The band of the O-H stretch of hydrogen-bonded OH bonded to Ga and In (the lower in wavenumber of 2 such; one mode per cell) at the reacting site after the step O-H* + O-WF5* → (O)2WF4* + HF (earlier: WF6 binds at O-H and loses F as HF) on amorphous InGaZnO4 with 6.9 OH per nm² (1.2 nm² cell) was studied in GGA-PBEsol (remark: not checked against measurements; one small patch, and a learned potential made the glass; the product may have lower forms), where its infrared intensity (per cell, field normal to the surface) equals 19 km/mol.
The band of the C-C stretch of CH bonded to two C and Co (the lower in wavenumber of 2 such; one mode per cell) at the reacting site after the step CoCp(CO)2 → Co(C5H5)(CO)* + CO* on Ir(111) (clean) (1.0 nm² per periodic cell) was studied in r2SCAN+rVV10 (remark: not checked against measurements; the product may have lower forms), where its infrared intensity (per cell, field normal to the surface) equals 0.2 km/mol.
Within GGA-PBEsol, the band of the bend of CH bonded to two C and Hf (mixed with the C-C stretch of CH bonded to two C and Hf; the highest in wavenumber of 6 such; 4 modes per cell) at the reacting site before the step O-Hf(C5H5)2Cl* + H2O → O-Hf(C5H5)2(OH)* + HCl (earlier: HfCp2Cl2 binds at O-H and loses Cl as HCl) on SiO₂(101) (α-cristobalite, 4.9 single silanols/nm²) (1.6 nm² per periodic cell) (remark: not checked against measurements; rough, from few k-points) is found to have an infrared intensity (per cell, summed over both in-plane directions) of 17 km/mol.
Within r2SCAN+rVV10, the band of the bend of SiH bonded to three Si (2 modes per cell) at the reacting site after the step Si-H* + HfCp(NMe2)3 → Si-Hf(C5H5)(NMe2)2* + HNMe2 on H–Si(100)(2×1) with one Si–H bond per dimer atom (1.2 nm² per periodic cell) (remark: not checked against measurements; the product may have lower forms) is found to have an infrared intensity (per cell, field normal to the surface) of 0.3 km/mol.
The band of the skeletal bend at Ni bonded to three C and three Rh (mixed with the skeletal bend at C bonded to Ni and O; Rh-C stretch of C bonded to Ni, O and Rh; one mode per cell) at the reacting site after the step Ni(CO)4 → Ni(CO)3* + CO* on Rh(111) (clean) (1.0 nm² per periodic cell) was studied in r2SCAN+rVV10 (remark: not checked against measurements; the product may have lower forms), where its infrared intensity (per cell, field normal to the surface) equals 0.0 km/mol.
Within GGA-PBEsol, the band of the O-H stretch of OH bonded to two Al (the higher in wavenumber of 2 such; 3 modes per cell) at the reacting site before the step O-H* + Si(nPr)Cl3 → O-Si(nPr)Cl2* + HCl on hydroxylated α-Al2O3(0001), with 15.3 bridging OH per nm² (1.4 nm² cell) (remark: not checked against measurements) is found to have an infrared intensity (per cell, field normal to the surface) of 34 km/mol.
The band of the La-O stretch of O bonded to Hf and three La (the higher in wavenumber of 2 such; one mode per cell) at the reacting site after the step O-H* + O-HfCl3* → (O)2HfCl2* + HCl (earlier: HfCl4 binds at O-H and loses Cl as HCl) on hydroxylated (0001) surface of hexagonal La₂O₃ with 10.0 OH groups per square nanometer (1.2 nm² per periodic cell) was studied in GGA-PBEsol (remark: not checked against measurements; one of several forms of this termination; the product may have lower forms; less sure, as it couples to atoms that were held; rough, from few k-points), where its infrared intensity (per cell, summed over both in-plane directions) equals 280 km/mol.
The band of the rock of CH3 bonded to Si (the 3rd highest in wavenumber of 3 such; one mode per cell) at the reacting site after the step SiMe3(NMe2) → SiMe3* + NMe2* on clean (0001) surface of the β polymorph of Si₃N₄ (1.5 nm² per periodic cell) was studied in GGA-PBEsol (remark: not checked against measurements; the product may have lower forms), where its infrared intensity (per cell, field normal to the surface) equals 1.2 km/mol.
Within r2SCAN+rVV10, the band of the rock of CH3 bonded to three Ru (the lower in wavenumber of 2 such; one mode per cell) at the reacting site after the step InMe3 → InMe2* + Me* on Ru(0001) (clean) (1.0 nm² per periodic cell) (remark: not checked against measurements; the product may have lower forms) is found to have an infrared intensity (per cell, field normal to the surface) of 0.0 km/mol.
The band of the skeletal bend at C bonded to Mo and O (mixed with the skeletal bend at Mo bonded to five C and O; the 3rd highest in wavenumber of 4 such; one mode per cell) at the reacting site after the step Mo(CO)6 → Mo(CO)5* + CO on OH-covered monoclinic HfO₂(1̄11) (2.3 terminal OH nm⁻², 2.3 bridging OH nm⁻²) (1.3 nm² per periodic cell) was studied in r2SCAN+rVV10 (remark: not checked against measurements; the product may have lower forms), where its infrared intensity (per cell, field normal to the surface) equals 0.1 km/mol.
The band of the torsion of OH bonded to Ge (the lower in wavenumber of 2 such; one mode per cell) at the reacting site after the step O-H* + SiMe3(NMe2) → O-SiMe3* + HNMe2 on dimerized Ge(100)-(2×1) slab with one Ge–OH and one Ge–H bond per dimer (all Ge–OH on the same side of the row) (1.3 nm² per periodic cell) was studied in r2SCAN+rVV10 (remark: not checked against measurements; the product may have lower forms), where its infrared intensity (per cell, field normal to the surface) equals 2.9 km/mol.
Within rev-vdW-DF2, the band of the rock of CH2 bonded to C and Ru (mixed with the rock of CH3 bonded to C; C-C stretch of CH3 bonded to C; the higher in wavenumber of 2 such; one mode per cell) at the reacting site after the step Ru(dmbd)(CO)3 → Ru(dmbd)(CO)2* + CO* (dmbd = 2,3-dimethylbutadiene) on bare Al(111) (1.1 nm² cell) (remark: not checked against measurements; the product may have lower forms) is found to have an infrared intensity (per cell, field normal to the surface) of 0.5 km/mol.